formula, case, theory, remark, formation energy with CH4(g) and H2(g) as reference states [eV], weakening of adsorption relative to the clean surface (positive if weaker) [eV]
C2H5 adsorbed on Ru(0001) precovered with 2.9 PF3 per nm², 1.02 nm² cell, r2SCAN+rVV10//rev-vdW-DF2, the same calculation in rev-vdW-DF2 missed its lab check on clean surfaces, 0.69, -0.03